{"formula": "tetragonal Al1 B1 S4 Zn1", "sg": "I-4", "xc": "DFT-r2SCAN", "formation energy [eV/atom]": -0.89}
{"formula": "tetragonal Be1 Ge1 N2", "sg": "P4₁2₁2", "case": "(100)-oriented surface", "xc": "DFT-r2SCAN", "ionization energy [eV]": 5.64}